Computed values

According to HSE06-D3(BJ)//r2SCAN+rVV10 with a CCSD(T) cluster correction, the reaction SiH3CH3(g) → SiH2CH3* + H* (dissociative adsorption) at the two atoms of one dimer (bare Si and bare Si) on otherwise H-covered Si(001)-2×1 (2.36 nm² cell) (remark: not checked against measurements) has a ΔE$_{ads}$ before reaction (negative if bound) of -0.42 eV and an energy change on going from the separated reactants to the product of -2.41 eV.
According to ωB97M-V//r2SCAN+rVV10, the etch step (*O)3Si(OH) + COF2(g) → (*O)3SiF + COF(OH)(g) (COF2 replacing OH) on hydroxylated α-cristobalite SiO$_{2}$(101) with 4.9 single silanols per nm² (in-plane supercell area: 1.63 nm2) (remark: not checked against measurements) has an adsorption energy of the reactant in the initial state, negative when bound of -0.42 eV, an energy of reaction between the separated reactants and the separated products of -0.69 eV, an energy of the adsorbed products relative to the separated reactants, before desorption of -1.39 eV and an energy to desorb the gaseous product of 0.70 eV.